Calculated properties

crystal & space group & theory & remark & result \\
\hline
LaAuInGe$_{2}$ & I$\bar{4}$m2 & r2SCAN & - & E$_{form}$ -0.5 eV/atom \\
GeSi5 & Cmc21 & HSEsol & - & computed band gap E$_{g}$ 0.9 eV \\
TiWAlC & P-3m1 & HSE06 & - & computed band gap E$_{g}$ 0.0 eV \\
InGa$_{3}$SbAs$_{3}$ & Pm & PBE0 & doubtful: it includes the strain energy of another functional's geometry & mixing enthalpy with respect to Pm InGa$_{3}$Sb$_{4}$ and Pm InGa$_{3}$As$_{4}$ 4.326 meV atom⁻¹ \\
GaAl$_{3}$P$_{3}$As & P3m1 & r2SCAN & - & average volume per atom 21 A^3/atom \\
Ag$_{2}$InAlS$_{2}$Se$_{2}$ & C2 & r2SCAN & - & highest phonon frequency at q = 0 for the cell used in the calculation 423.3 cm⁻¹ \\
CsO4I & F-43m & HSE06 & - & computed band gap E$_{g}$ 4.8 eV \\
Sn$_{4}$Pb & I4/m & HSE06 & - & stiffness matrix element C11 66.53 GPa; stiffness matrix element C12 33.52 GPa; stiffness matrix element C13 53.25 GPa; stiffness matrix element C33 43.11 GPa; stiffness matrix element C44 23.01 GPa \\